Computed values

We ran r2SCAN+rVV10 on a (331) slab of Ca-Sc-Au compound CaScAu₂ (Fm-3m) and found that its E_surf is 1.10 J/m^2.
We ran r2SCAN+rVV10 on an InAgCs₂Cl₆ double perovskite(111) slab (Fm-3m) (alternative slab cut) (remark: may be polar) and found that its E_surf is 0.50 J/m^2.